With r²SCAN, we obtain for a platinum dopant on a gallium site (PtGa) in IGZO (space group P2/m, monoclinic) (Ga and Zn ordered in rows, charge +1, atom: Ga with 5 O at 1.89 to 2.19 Å, 3.2 Å from the defect) a ground-state q_Bader(Ga) of 1.91 e and a Δq_Bader(Ga) relative to the pristine bulk of -0.02 e. With r²SCAN, we obtain for an O atom (bonded to 3 In at 2.07 to 2.28 Å) in In-Ga-O in the amorphous phase (In:Ga at. ratio 1:1) (no defects, quench #2) (remark: such values missed their lab check; a learned potential made the glass) a NQCC C_Q for ¹⁷O of 4.01 MHz and an asymmetry parameter η of the electric field gradient tensor of 0.44. Calculations on an In atom (bonded to 5 O; 3.75 Å from the defect) at an O vacancy (charge 0; the missing O was bonded to 1 Ga and 2 Zn; nearest metals Ga at 1.6 Å, Zn at 1.6 Å, Zn at 2.8 Å, Zn at 3.0 Å and Zn at 3.3 Å) in a-In–Ga–Zn–O with cation ratio In:Ga:Zn = 2:1:1 with HSE06 on r2SCAN geometries (remark: such values missed their lab check, which had only other elements; a learned potential made the glass) yield a C_Q(¹¹⁵In) of 303 MHz. With BEEF-vdW on rescaled rev-vdW-DF2 geometries, we obtain for O substituting for one Rh atom at a depth of 3.7 Å in Rh(100) (off-site relaxation of O) (remark: the same calculation in rev-vdW-DF2 missed its lab check on pure metals) a reaction energy for substituting O for Rh, consuming H2O(g) and releasing H2(g) and Rh(s) of 3.72 eV.